First-principles data

| Crystal | Symmetry | System | Method | Remark | Result |
|---|---|---|---|---|---|
| Ni$_{7}$Pd$_{2}$Fe$_{2}$Mn | Pmm2, No. 25 | +3% equibiaxial strain in (001), other strain components zero | DFT (PBEsol) | - | density of states within about 0.4 eV of the Fermi level 0.885 states/eV per atom; spin polarisation near the Fermi level -46.48 %; largest spin moment on one atom 3.466 μB; mean in-plane stress, positive in tension 11.56 GPa |
| FeHf$_{3}$ | Pnma, No. 62 | - | LDA (VWN) | - | density of states within about 0.4 eV of the Fermi level 1.070 states/eV per atom |
| Ga$_{2}$ZnIr$_{2}$Co$_{2}$Fe | P$\bar{4}$m2, No. 115 | - | DFT (r2SCAN) | - | density of states within about 0.4 eV of the Fermi level 0.462 states/eV per atom; spin polarisation near the Fermi level -28.85 %; largest spin moment on one atom 3.131 μB; energy relative to the P4mm order -0.416 meV/atom |
| PtSn$_{2}$TaS$_{8}$ | P2/m, No. 10 | +1% equibiaxial strain in (001), other strain components zero | SCAN+rVV10 | doubtful: the average over energy may be far from the value at the Fermi level itself, and can even change the other way | density of states within about 0.4 eV of the Fermi level 0.233 states/eV per atom |
| Hf4MoGa | P4/mcc | - | DFT (r2SCAN) | - | density of states within about 0.4 eV of the Fermi level 0.892 states/eV per atom; shear modulus (Hill average) 45.68 GPa; Young's modulus (Hill average) 122.5 GPa; elastic constant C11 185.2 GPa; elastic constant C12 112.3 GPa; elastic constant C13 95.93 GPa |
| HfZr6In | Amm2 | +0.8% uniaxial strain along [001] | DFT (PBEsol) | - | density of states within about 0.4 eV of the Fermi level 1.224 states/eV per atom; energy relative to the unstrained cell 0.494 meV/atom; uniaxial stress, positive in tension 0.765 GPa |
| Bi$_{2}$FeRhO$_{8}$ | Cmmm, No. 65 | - | DFT (r2SCAN) | - | density of states within about 0.4 eV of the Fermi level 0.344 states/eV per atom; spin polarisation near the Fermi level -19.83 %; largest spin moment on one atom 4.033 μB |
| ordered TaAs$_{0.5}$P$_{0.5}$ | Imm2, No. 44 | Imm2 ordering, 50% unlike pairs | MS-B86bl | - | density of states within about 0.4 eV of the Fermi level 0.204 states/eV per atom |